Computed values

Sr3In2As4 in Pnnm by DFT (r2SCAN) → magnetization M 0.00 μB per atom
Hf7Sn3O20 in Pc, no. 7 by r2SCANh → magnetization M 0.00 μB per atom
CrO(OH) (chromium(III) oxyhydroxide) in P2_13, no. 198 by PBE+U → magnetization M 0.75 μB per atom
Li8Fe3N6 in Ibam, no. 72 by DFT (r2SCAN) → magnetization M 0.00 μB per atom
V3CN in P1, no. 1 by DFT (r2SCAN) → magnetization M 0.00 μB per atom
CrRuO4 in P2_1/c, no. 14 by r2SCAN+U → magnetization M 0.00 μB per atom
CsTl4I5 in Cmcm, no. 63 by r2SCAN+rVV10 → magnetization M 0.00 μB per atom
YNiAs in P6_3/mmc, no. 194 by DFT (PBE) → magnetization M 0.00 μB per atom
Na3VO4 (trisodium orthovanadate) in P-43m, no. 215 by DFT (r2SCAN) → magnetization M 0.00 μB per atom
CsAu5Se3 in P-3m1 by DFT (PBE) → magnetization M 0.00 μB per atom
Co5Ru6Ga9 in R-3m by DFT (PBE) → magnetization M 0.20 μB per atom
Ca2VO4 in P-1 by r2SCAN+U → magnetization M 0.00 μB per atom